1. monoclinic zirconium dioxide, defect pair of a Ti substitutional on Zr and a F substitutional on O (Ti_Zr–F_O), charge 0, spin 1/2, on the O site with 3 Zr at a mean 2.09 Å, about C1 symmetry, nucleus: Zr with 7 O at 2.07 to 2.26 Å, 3.41 Å from the atom with the most spin: r²SCAN on HSE06 geometries (remark: hardly checked against measurements for such a metal; the isotropic part is numerically unsure by about 3 MHz; the isotropic part lacks core polarization; in a test radical the isotropic part was over 25% off the all-electron value) isotropic ⁹¹Zr hyperfine coupling a -3.31 MHz
2. ordered Hf0.5Zr0.5O2 (space group Pc), defect pair of a Sr substitutional on Hf and a C substitutional on O (Sr_Hf–C_O), polar orthorhombic phase, Hf and Zr in alternate (001) planes, charge -1, spin 1/2, on the O site with 2 Hf and 1 Zr at a mean 2.11 Å, about C1 symmetry, nucleus: Zr with 7 O at 2.05 to 2.30 Å, 3.55 Å from the atom with the most spin: HSE (remark: the isotropic part is numerically unsure by about 3 MHz; the isotropic part lacks core polarization) isotropic ⁹¹Zr hyperfine coupling a -5.49 MHz
3. HfO2 (hafnia) (space group Pca21), Zr substitutional on Hf (Zr_Hf), charge -1, spin 1/2, about C1 symmetry, nucleus: Zr with 7 O at 2.10 to 2.29 Å, part of the defect and with the most spin: HSE (remark: hardly checked against measurements for such a metal; much of the isotropic part may be the PAW potential's error; the isotropic part is numerically unsure by about 3 MHz; the electron may be partly the host's own; the orbital term is left out, and may be large; the isotropic part lacks core polarization) isotropic ⁹¹Zr hyperfine coupling a 77.6 MHz
4. zircon (ZrSiO4), defect pair of a N substitutional on O and a F substitutional on O (N_O–F_O), charge -1, spin 1/2, about Cs symmetry, nucleus: Zr with 7 O at 2.15 to 2.32 Å and 1 F at 2.26 Å, with the most spin: DD-PBE0 on HSE06 geometries (remark: hardly checked against measurements for such a metal; this charge is never the stable one; much of the isotropic part may be the PAW potential's error; the isotropic part is numerically unsure by about 3 MHz; the orbital term is left out, and may be large; the isotropic part lacks core polarization) isotropic ⁹¹Zr hyperfine coupling a 188 MHz
5. AlN (aluminum nitride), defect pair of a Zr substitutional on Al and a Zr substitutional on Al (Zr_Al–Zr_Al), charge -1, spin 1/2, about Cs symmetry, nucleus: Zr with 5 N at 2.11 to 2.62 Å, part of the defect and with the most spin: HSE (remark: hardly checked against measurements for such a metal; much of the isotropic part may be the PAW potential's error; the isotropic part is numerically unsure by about 3 MHz; the orbital term is left out, and may be large; the isotropic part lacks core polarization) isotropic ⁹¹Zr hyperfine coupling a 15.8 MHz
6. sapphire (aluminum oxide), defect pair of a Zr substitutional on Al and a Ca substitutional on Al (Zr_Al–Ca_Al), charge -1, spin 1/2, about C3 symmetry, nucleus: Zr with 6 O at 2.07 to 2.14 Å, part of the defect and with the most spin: r²SCAN on HSE06 geometries (remark: hardly checked against measurements for such a metal; much of the isotropic part may be the PAW potential's error; the isotropic part is numerically unsure by about 3 MHz; the orbital term is left out, and may be large; the isotropic part lacks core polarization; in a test radical the isotropic part was over 25% off the all-electron value) isotropic ⁹¹Zr hyperfine coupling a 56.8 MHz
7. A-lanthana, defect pair of a Zr substitutional on La and an Y substitutional on La (Zr_La–Y_La), charge 0, spin 1/2, about Cs symmetry, nucleus: Zr with 5 O at 2.06 to 2.13 Å, part of the defect and with the most spin: PBEsol on HSE06 geometries (remark: this charge is never the stable one; the isotropic part is numerically unsure by about 3 MHz; the isotropic part lacks core polarization) isotropic ⁹¹Zr hyperfine coupling a -1.03 MHz